DFT results

[r²SCAN+rVV10] one N atom on free-standing monolayer 1H-MoS2 with two S vacancies, one in each face and as close as they can be, at the transition state for passing through (remark: bonds of the sheet break open): guest–midplane distance = 0.00 angstrom, Bader net charge Q_N = -1.31 e, N magnetic moment integrated in the PAW sphere = 0.06 Bohr magnetons, closest N···Mo contact distance between guest and sheet = 1.92 angstrom, maximum displacement d_max of any atom in the sheet = 0.33 angstrom, deformation energy E_def of the sheet = 1.20 eV
[RPBE + transition-state theory with a kT/h prefactor] trivalent silicon defect (neighbors: 2 Ge + 1 O) near the interface of Si-lattice-matched strained Si₀.₇₅Ge₀.₂₅(001) with a HfO₂-on-SiO₂ dielectric, 0.4 Å into the Si0.75Ge0.25 from interface 4, the lower (001) face of Si0.75Ge0.25 against SiO2, total charge 0, reaction: Si-H + H2S → Si-SH + H2 (remark: one path at one site in one model; the products have a lower arrangement; not checked against measurements): log10(k_rev/s⁻¹) with zero-point energy correction at 125 °C = -0.2, log10(k_rev/s⁻¹) with zero-point energy correction at 400 °C = 5.4
[DFT (r2SCAN)] In₂O₃ (Ia-3) at a substitutional Bi doping level of 1.9×10²¹/cm³ (6.25% of In positions), periodic array of neutral dopants, site beside 6 O, at the undoped r2SCAN lattice, a competing form, moved to the site beside 6 O, site symmetry 2 (remark: not checked against measurements): energy relative to the lowest-energy form with site symmetry -3 = 0.01 eV, mean bond distance between the bismuth atom and its first neighbours = 2.316 angstrom, length of the shortest bond to bismuth = 2.255 angstrom, d_max(Bi–NN) = 2.363 angstrom, Bi off-center displacement = 0.02 angstrom
[DFT (r2SCAN)] amorphous phase of In-Ga-Zn-O with 1:2:1 cation stoichiometry, Ga atom (bonded to 6 O; 3.44 Å from the defect) at an O vacancy holding two H (charge 0; as two H on metals; the missing O was bonded to 2 Ga and 1 Zn; nearest metals Zn at 1.7 Å, Ga at 1.9 Å, Ga at 2.1 Å, Ga at 3.1 Å and Zn at 3.3 Å) (remark: not checked against measurements; a learned potential made the glass; with the core hole its sign may differ): initial-state Ga 1s binding energy relative to the average for gallium in the defect-free film = -0.08 eV, Ga 1s binding energy shift without final-state effects, relative to the same atom in the absence of the defect = 0.11 eV
[PBEsol on r²SCAN+rVV10 geometries] metal-ferroelectric-metal stack of (001)-oriented P4mm PbZr₀.₅Ti₀.₅O₃ and Ni(001) electrodes at zero bias, t = 17 cation planes, (Zr,Ti)O₂ at both ends, ordered alloy, fcc Ni electrode adopting the film lattice, abrupt interfaces, monodomain (remark: the same calculation in HSE06 missed its lab check; carriers spilled into the film in r2SCAN+rVV10, so barriers and fields reflect a pinned band edge, not the interface): φBn at the interface where P points from the electrode into the film = 1.24 eV, n-type Schottky barrier with polarisation pointing towards the interface = -0.19 eV, hole Schottky barrier height with polarization pointing away from the interface = 1.18 eV, p-type SBH (polarization into the interface) = 2.61 eV
[r²SCAN with half a core hole] a-In-Zn-O (cation ratio In:Zn = 5:1), O atom (neighbours In at 2.08 Å (which has 6 O), In at 2.09 Å (5 O), In at 2.12 Å (6 O), In at 2.53 Å (7 O)), defect-free, melt-quenched sample 6, broadened by 1 eV, energy scale aligned to the experimental peak of ZnO (remark: not checked against measurements; a learned potential made the glass): O K-edge absorption cross section at the 1st of 2 peaks = 1.00 Mb, maximum cross-section σ_max of O K-edge absorption peak 2 of 2 = 0.94 Mb
[DFT (r2SCAN)] a C dangling bond (backed by three Si) with added F near the interface of SiO2 on 4H-SiC(11-20), 0.9 Å into the 4H-SiC from interface 2 (remark: one site in one model; the site was built around H, so may be tight; a lower structure may be missing; the passivant doesn't stay bonded at the defect; the defect moves or rebonds away from this site; its depth differs with its charge; not checked against measurements): defect passivation energy (products minus reactants) for a molecular F₂ reservoir, with EF midway between the VBM and CBM of 4H-SiC = -2.43 eV, passivation energy ΔE_pass with HF as precursor and 1/2 H₂ as by-product (negative = exothermic), EF at midgap of 4H-SiC = 0.39 eV
[harmonic transition-state theory on rev-vdW-DF2] reaction HCl* + O* → OH* + Cl* on Si/Ti-terminated C54-TiSi2(131) (axes a < b < c) (remark: this method missed its lab check on barriers; a reactant or product has no intact minimum): log10 of the backward rate constant in site⁻¹ s⁻¹ at 300 °C and unit coverages = -2.3